DFT results

scheelite lutetium niobate by SevenNet-0+D3(BJ) (machine-learned potential) (remark: without LO-TO splitting) -> highest phonon wavenumber at q = 0 (without LO–TO splitting) 771 cm^-1
PbZrP2O8 (P-3m1), constrained to the BaZrP2O8 lattice by HSE06 hybrid DFT (remark: without LO-TO splitting) -> highest phonon wavenumber at q = 0 (without LO–TO splitting) 1199 cm^-1